Calculated properties

With GGA-PBEsol, we obtain for AlInN2 (space group P4/mmm) a bulk modulus of 212 GPa.

With PET-MAD-S 1.6 (machine-learned potential), we obtain for Sr2Ca6Ir (space group Fm-3m) a bulk modulus of 20 GPa.

Calculations on tetragonal Ti8CuNi2Pt intermetallic (space group I4/mmm, no. 139) with EAM (force field) yield a bulk modulus of 120 GPa.

With GGA-PBEsol, we obtain for rhombohedral TiZn6 intermetallic (space group R-3m, no. 166) a bulk modulus of 96 GPa.